| Formula | Case | Method | Remark | Result |
|---|---|---|---|---|
| Si on C's site near the interface of nitrided SiO2 on the polar faces of 4H-SiC | 0.7 Å into the 4H-SiC from interface 1, the Si face, (0001), of 4H-SiC against nitrided SiO2, at a site bonded to 4 Si | HSE06 hybrid DFT | one site in one model | net spin magnetic moment in charge state +2 0.00 μB; distance from the Si atom to its nearest bonded neighbor, C, in the +2 charge state 1.855 Å; intrinsic atomic orbital (IAO) partial charge of Si in charge state +2 0.88 e |
| N substituting for O near the interface of SiO2 on Si3N4 | 0.3 Å into the amorphous SiO2 from interface 2, at a site bonded to 2 Si | HSE06 hybrid DFT | one site in one model | net spin magnetic moment in charge state -1 0.00 μB; distance from the N atom to its nearest bonded neighbor, Si, in the -1 charge state 1.658 Å; intrinsic atomic orbital (IAO) partial charge of N in charge state -1 -1.15 e |
| As_Al substitutional defect near the Al2O3/In0.5Ga0.5As(001) interface (cation-terminated In0.5Ga0.5As face) | 2.1 Å into the amorphous Al2O3 from interface 1, the upper cation-terminated (001) face of In0.5Ga0.5As against Al2O3, at a site bonded to 6 O | HSE06 hybrid DFT | one site in one model | net spin magnetic moment in charge state 0 0.00 μB; distance from the As atom to its nearest bonded neighbor, O, in the 0 charge state 1.820 Å; intrinsic atomic orbital (IAO) partial charge of As in charge state 0 1.34 e |
| O vacancy with added 2 F near the interface of SiO2 on Si(001) (model 2) | 1.4 Å into the amorphous SiO2 from interface 1 | HSE06 hybrid DFT | one site in one model | net spin magnetic moment in charge state 0 0.00 μB |
| O vacancy decorated with 2 H atoms near the amorphous Al2O3/amorphous SiO2 interface | 2.6 Å into the amorphous Al2O3 from interface 1 | HSE06 hybrid DFT | one site in one model | net spin magnetic moment in charge state 0 0.00 μB |
| oxygen-vacancy–nitrogen complex near the interface of o-HfO2(100) grown on a-SiO2 | 0.7 Å into the orthorhombic HfO2 from interface 1 | HSE06 hybrid DFT | one site in one model | net spin magnetic moment in charge state 0 1 μB; distance from the N atom to its nearest bonded neighbor, Hf, in the 0 charge state 2.089 Å; intrinsic atomic orbital (IAO) partial charge of N in charge state 0 -0.68 e; Hirshfeld spin moment of the N atom carrying the most spin, charge state 0 0.74 μB |
| N-vacancy defect near the interface between Si3N4 and GaN(1-100) | 4.4 Å into the GaN from interface 2, at a site bonded to 4 Ga | HSE06 hybrid DFT | one site in one model | net spin magnetic moment in charge state -1 0.00 μB; smallest Ga-Ga interatomic distance across the vacant site (charge state -1) 2.70 Å |
| an O vacancy near the interface of amorphous La2O3 on amorphous SiO2 | 6.0 Å into the amorphous SiO2 from interface 1, at a site bonded to 2 Si | HSE06 hybrid DFT | one site in one model | net spin magnetic moment in charge state +1 1 μB; smallest Si-Si interatomic distance across the vacant site (charge state +1) 3.14 Å; Hirshfeld spin moment of the Si atom carrying the most spin, charge state +1 0.69 μB |
| V_O with H and F added, near the amorphous SiO2/amorphous InGaZnO4 interface | 0.3 Å into the amorphous SiO2 from interface 1 | HSE06 hybrid DFT | one site in one model | net spin magnetic moment in charge state +2 0.00 μB |
| N-vacancy defect near the interface between HfO2 and GaN(0001) | 1.5 Å into the GaN from interface 1, the Ga face, (0001), of GaN against HfO2, at a site bonded to 4 Ga | HSE06 hybrid DFT | one site in one model; the defect moves or rebonds away from this site | net spin magnetic moment in charge state +3 0.00 μB; smallest Ga-Ga interatomic distance across the vacant site (charge state +3) 3.11 Å |
| Ge dangling-bond site (backing atoms Ge, Ge, O) with incorporated chlorine in the vicinity of the interface of Al2O3 with (001)-oriented Ge | 0.2 Å into the Ge from interface 2, the lower (001) face of Ge against Al2O3 | HSE06 hybrid DFT | one site in one model | net spin magnetic moment in charge state -2 0.00 μB; distance from the Cl atom to its nearest bonded neighbor, Ge, in the -2 charge state 2.418 Å; intrinsic atomic orbital (IAO) partial charge of Cl in charge state -2 -0.29 e |
| near-interface V_Si in the HfO2/SiO2/Si(110) gate stack | 4.4 Å into the Si from interface 1, the upper (110) face of Si against SiO2, at a site bonded to 4 Si | HSE06 hybrid DFT | one site in one model | net spin magnetic moment in charge state -2 0.00 μB; smallest Si-Si interatomic distance across the vacant site (charge state -2) 2.67 Å |
| near-interface N_O plus H in an a-HfO2/a-In2O3 stack | 5.5 Å into the amorphous In2O3 from interface 1 | HSE06 hybrid DFT | one site in one model; its depth differs with its charge | net spin magnetic moment in charge state 0 0.00 μB |
| regular O atom (as a self-trapping site) near the interface of amorphous Al2O3 on amorphous InGa3Zn2O8 | 5.8 Å into the amorphous InGa3Zn2O8 from interface 1, at a site bonded to 1 Ga + 2 In | HSE06 hybrid DFT | one site in one model | net spin magnetic moment in charge state 0 0.00 μB |